Calculations on PaV₂O₆ (P-31m, No. 162) with DFT-r2SCAN (remark: the magnetic order is undecided) yield a magnetic moment of 0.33 μB/atom.